We ran DD-PBE0 on HSE06 geometries on fluorine incorporated on the oxygen sublattice in ferroelectric orthorhombic hafnia (charge 0, spin 1/2, on the O site with 3 Hf at a mean 2.10 Å, about C1 symmetry, nucleus: Hf with 7 O at 2.03 to 2.27 Å, 5.77 Å from the atom with the most spin) (remark: hardly checked against measurements for such a metal; this charge is never the stable one; the electron may be partly the host's own; the orbital term is left out, and may be large; the isotropic part lacks core polarization) and found that its isotropic hyperfine coupling constant of ¹⁷⁷Hf is 14.2 MHz and its dipolar ¹⁷⁷Hf hyperfine coupling constant T (A∥ = a$_{iso}$ + 2T) is 0.36 MHz.